Calculated properties

PBE0 gives Ge5MoSiW2 (space group C2, no. 5) (remark: doubtful: it includes the strain energy of another functional's geometry) a W2MoSi6–W2MoGe6 mixing energy (C222 endmembers as reference) of 17.03 meV atom⁻¹.